DFT results

The reaction Si-O + HF → Si-F + H-O of one molecule with one Si-O bond in organosilicate glass (SiCOH) with CH3/Si = 2/3 (Si$_{27}$C$_{18}$O$_{45}$H$_{54}$ model) (at one 1.63 Å bond picked as typical, with the attacked Si bonded to 3 O and 1 C, and the leaving O to 2 Si at an angle of 148° to the bond, before the molecule comes) was studied in r2SCAN+rVV10 (remark: the glass is a bond-switching model), where its Bader charge of the attacked Si equals 3.17 e and its Bader charge of the leaving O equals -1.64 e.
Within r2SCAN+rVV10, the reaction Si-C + H2S → Si-SH + H-C of one molecule with one Si-C bond in a-SiCN:H (39 at.% H, Si$_{36}$N$_{22}$C$_{28}$H$_{54}$) (product configuration for a single 1.92 Å bond chosen for a low saddle-point energy, initial neighbours 2 N and 2 C for the attacked Si, 1 H and 3 Si for the leaving C, angles to the bond at the latter 93°, 102° and 146°) (remark: the glass is a bond-switching model) is found to have a Bader charge of the attacked Si of 2.83 e, a Bader charge of the leaving C of -1.49 e, a Bader charge of the molecule's S of -0.60 e and a Bader charge of the transferred H of 0.03 e.
The reaction Si-CH3 + HF → Si-F + CH4 of one molecule with one Si-CH3 bond in hydrogenated amorphous silicon carbide (SiC:H) with 42% H (modelled as Si40C44H60) (at one 1.88 Å bond picked as typical, with the attacked Si bonded to 4 C, and the leaving C to 3 H and 1 Si at angles of 106°, 108° and 120° to the bond, at the transition state) was studied in r2SCAN+rVV10 (remark: the glass is a bond-switching model), where its Bader charge of the attacked Si equals 2.70 e, its Bader charge of the leaving C equals -0.44 e, its Bader charge of the molecule's F equals -0.78 e and its Bader charge of the transferred H equals 0.33 e.
The reaction Si-F + HF → Si-F + HF of one molecule with one Si-F bond in FSG dielectric (SiOF) with [F] = 7 at.% (Si$_{36}$F$_8$O$_{68}$) (at one 1.59 Å bond picked as typical, with the attacked Si bonded to 1 F and 3 O, and the leaving F to 1 Si, with the molecule beside it, before it reacts) was studied in r2SCAN+rVV10 (remark: the glass is a bond-switching model), where its Bader charge of the attacked Si equals 3.28 e, its Bader charge of the leaving F equals -0.85 e, its Bader charge of the molecule's F equals -0.81 e and its Bader charge of the transferred H equals 0.80 e.
The reaction Si-N + HF → Si-F + H-N of one molecule with one Si-N bond in amorphous SiN:H containing 20 at.% hydrogen (modeled as Si$_{44}$N$_{62}$H$_{26}$) (at one 1.76 Å bond picked as typical, with the attacked Si bonded to 4 N, and the leaving N to 1 H and 2 Si at angles of 103° and 121° to the bond, at the transition state) was studied in r2SCAN+rVV10 (remark: the glass is a bond-switching model; the attacked bond doesn't fully break), where its Bader charge of the attacked Si equals 3.08 e, its Bader charge of the leaving N equals -1.89 e, its Bader charge of the molecule's F equals -0.81 e and its Bader charge of the transferred H equals 0.61 e.
The reaction Si-O + NH3 → Si-NH2 + H-O of one molecule with one Si-O bond in bond-switch-generated a-SiO$_2$ of normal density (single site picked for low TS energy, d(Si–O) = 1.63 Å, attacked Si coordination 4 O, leaving O coordination 2 Si, ∠Si–O–Si = 131°, results for the product) was studied in r2SCAN+rVV10 (remark: the glass is a bond-switching model), where its Bader charge of the attacked Si equals 3.24 e, its Bader charge of the leaving O equals -1.47 e, its Bader charge of the molecule's N equals -1.65 e and its Bader charge of the transferred H equals 0.66 e.
Within r2SCAN+rVV10, the reaction Si-C + HF → Si-F + H-C of one molecule with one Si-C bond in organosilicate glass (SiCOH) with 25% of its bridges as Si-CH$_2$-Si (Si$_{32}$C$_{16}$O$_{48}$H$_{32}$ model) (at one 1.87 Å bond picked for a low product, with the attacked Si bonded to 2 O and 2 C, and the leaving C to 2 H and 2 Si at angles of 107°, 111° and 116° to the bond, at the transition state) (remark: the glass is a bond-switching model) is found to have a Bader charge of the attacked Si of 3.06 e, a Bader charge of the leaving C of -1.31 e, a Bader charge of the molecule's F of -0.80 e and a Bader charge of the transferred H of 0.42 e.
The reaction Si-O + HF → Si-F + H-O of one molecule with one Si-O bond in glassy MgSiO$_3$ (at one 1.59 Å bond picked for a low transition state, with the attacked Si bonded to 4 O, and the leaving O to 1 Si and 2 Mg at angles of 90° and 135° to the bond, with the molecule beside it, before it reacts) was studied in r2SCAN+rVV10 (remark: a learned potential made the glass; other bonds change too), where its Bader charge of the attacked Si equals 3.21 e, its Bader charge of the leaving O equals -1.58 e, its Bader charge of the molecule's F equals -0.81 e and its Bader charge of the transferred H equals 0.71 e.
The reaction Si-N + H2 → Si-H + H-N of one molecule with one Si-N bond in a-SiOCN containing 11 at.% H (Si$_{40}$O$_{40}$N$_{18}$C$_{10}$H$_{14}$ cell) (at one 1.71 Å bond picked as typical, with the attacked Si bonded to 1 O and 3 N, and the leaving N to 3 Si at angles of 117° and 135° to the bond, before the molecule comes) was studied in r2SCAN+rVV10 (remark: the glass is a bond-switching model), where its Bader charge of the attacked Si equals 3.14 e and its Bader charge of the leaving N equals -2.34 e.